Simulation summary

With r²SCAN+rVV10, we obtain for the reaction Ru(EtCp)2 → C14H17Ru* + H* (by C-H scission; Ru(EtCp)2 = bis(ethylcyclopentadienyl)ruthenium) at a full inhibitor layer of benzenethiol (bound by PhSH → C6H5* + S* + ½ H2; 1.9 per nm²) on clean (0001) surface of ruthenium (in-plane cell area 1.57 nm²) (remark: an unconfirmed saddle; the inhibitors move aside, over an unknown barrier) a q_Bader of the reacting Ru atom at the transition state of 0.18 e, a q_Bader of the reacting C atom at the transition state of -0.26 e and a q_Bader of the reacting H atom at the transition state of -0.10 e.